Q: What does LDA give for Sn2Pb3Si3 [Cmm2]?
A: The average DOS within approximately ±0.2 eV of the Fermi level is 0.169 states/eV per atom.

Task: estimate the WC result for Lu4O [Pm-3m].
Answer: average DOS within approximately ±0.2 eV of the Fermi level 1.214 states/eV per atom